DFT results

Compound & Symmetry & System & Functional & Remark & Result \\
\hline
Zr2W2N3 & C2/m & - & r²SCAN & - & mean density of states in a window of roughly ±0.2 eV centred on E_F 0.242 states/eV per atom \\
MoCr4Al & F-43m & - & revTPSS & - & mean density of states in a window of roughly ±0.2 eV centred on E_F 0.587 states/eV per atom \\
YMn3Ga9 & C2/m, No. 12 & - & SevenNet-0 (machine-learned potential) & - & minimum optical phonon frequency ω_min at the Γ point (imaginary modes negative) 43.83 cm-1 \\
Ga4NAs3 & Cm, No. 8 & at 10 GPa & r²SCAN & - & mean atomic volume 18 Å^3/atom \\
Pb4Si7C & P3m1, No. 156 & - & r2SCAN+SOC & - & formation energy from the elements 0.7 eV/atom \\
Co3Ni & P-6m2, No. 187 & at 8 GPa & SevenNet-0 (machine-learned potential) & - & mean atomic volume 10 Å^3/atom \\
Cs2AgAuTe2 & P-6m2 & - & HSE12 & - & theoretical band gap 0.5 eV \\
ScCu2Si2 & I4/mmm, No. 139 & at 16 GPa & PBEsol+SOC & - & mean density of states in a window of roughly ±0.2 eV centred on E_F 0.224 states/eV per atom \\
Sr2Bi2S7 & Imma & - & GGA-PBEsol & - & mean atomic volume 26 Å^3/atom \\
LaCoSiP & P4/nmm, No. 129 & - & GGA-PBEsol & - & K_0 101 GPa \\
Al4W5 & I4/mmm, No. 139 & - & HISS & - & mean atomic volume 15 Å^3/atom \\
Ba2AlNbO6 & Fm-3m & +1% biaxial strain in the (111) plane & r²SCAN & doubtful: the result may have an error that comes from the set-up or the analysis & CBM effective mass 1.12 mₑ \\
MgY2Cu2 & P4/mbm, No. 127 & - & r2SCAN+D3(BJ) & - & formation energy from the elements -0.2 eV/atom \\
BaNbP2 & R-3m, No. 166 & - & GGA-PBEsol & - & minimum optical phonon frequency ω_min at the Γ point (imaginary modes negative) 94.12 cm-1 \\
Na2PbMnP2O8 & P-3m1 & - & r²SCAN & - & mean atomic volume 12 Å^3/atom \\
MgLa2Co2 & Cmmm, No. 65 & +2.4% [001] uniaxial strain & PBEsol+DMFT & - & largest long-lived d-shell local moment in the paramagnetic state 0.389 Bohr magnetons; max. instantaneous d moment 1.484 Bohr magnetons; QP mass enhancement 1.455 \\
Zn2SnPbAs2Sb2 & C2, No. 5 & - & r²SCAN & - & unit-cell parameter a 8.641 angstrom; b-axis lattice constant 12.39 angstrom; cell parameter along the c axis 6.124 angstrom; density 6.072 g/cc; nearest-neighbor distance averaged over all atoms 2.578 angstrom \\
MgTiN2 & I4_1/amd, No. 141 & - & GGA-PBEsol & without LO-TO splitting & maximum zone-center phonon frequency (no LO-TO splitting) 590 cm-1 \\
BeHgZn3S5 & Imm2 & - & PET-OMAD-S (machine-learned potential) & - & mean atomic volume 19 Å^3/atom \\
K2CdSn & Cmcm, No. 63 & - & LDA & - & mean atomic volume 34 Å^3/atom \\
C2HgN2Se2 & C2/m & on the lattice of C2HgN2S2 & HSE06+D3 & - & CBM effective mass 0.67 mₑ \\
MnCu2Zn & P4/mmm & -1% biaxial strain in the (001) plane & GGA-PBEsol & - & mean density of states in a window of roughly ±0.4 eV centred on E_F 0.649 states/eV per atom; maximum atom-resolved spin moment 3.108 Bohr magnetons; E(ε) − E(0) 0.515 meV/atom; average in-plane stress (tensile positive) -0.445 GPa \\
C8H8BrNSe2 & P2_1, No. 4 & at 2 GPa & HISS & - & CBM effective mass 1.95 mₑ \\
AlAg3 & Pm-3m, No. 221 & - & r²SCAN & - & mean atomic volume 17 Å^3/atom \\
CoAg4Cu5 & P3m1 & - & LDA & doubtful: it includes the strain energy of another functional's geometry & formation energy from the elements 0.2 eV/atom \\
Zr3Se5Te & R3, No. 146 & under biaxial strain of -3% in the (0001) plane & r2SCAN+D3(BJ) & - & unit-cell parameter a 6.417 angstrom; cell parameter along the c axis 19.22 angstrom; density 5.786 g/cc; nearest-neighbor distance averaged over all atoms 2.688 angstrom; shortest bond length from Te to its first coordination sphere 2.878 angstrom; largest Te–ligand distance in the first coordination shell 2.878 angstrom \\
Hf2Ni2Au & P4/mbm & -1% biaxial strain in the (100) plane & r²SCAN & - & mean density of states in a window of roughly ±0.2 eV centred on E_F 0.492 states/eV per atom; E(ε) − E(0) 2.801 meV/atom; average in-plane stress (tensile positive) -2.979 GPa \\
Y4CoCuS2 & Amm2, No. 38 & under biaxial strain of +1.5% in the (001) plane & r²SCAN & - & largest Cu–ligand distance in the first coordination shell 2.483 angstrom; strain perpendicular to the (001) plane -1.029 % \\
C5H5Cl3Ti & P2_1/m, No. 11 & at 1 GPa & rVV10 & doubtful & CBM effective mass 4.01 mₑ \\
Ba2TiSnO6 & Fm-3m, No. 225 & - & GGA-PBEsol & - & minimum optical phonon frequency ω_min at the Γ point (imaginary modes negative) 120.4 cm-1; mean electronic dielectric constant ε_∞ 5.313; directionally averaged long-wavelength refractive index 2.305; birefringence Δn (n_e − n_o) 0.000 \\
RbCuMnTe2 & I-4m2, No. 119 & -1.2% [001] uniaxial strain & HSE06 & - & mean atomic volume 30 Å^3/atom \\
TlGaF6 & R-3, No. 148 & +3% equibiaxial strain in (0001), other strain components zero & GLLB-SC & - & CBM effective mass 0.63 mₑ \\